{"compound": "BaAsF", "space_group": "Cmcm, orthorhombic", "method": "PET-MAD-S 1.6 (machine-learned potential)", "cell volume per atom [Å3/atom]": 24}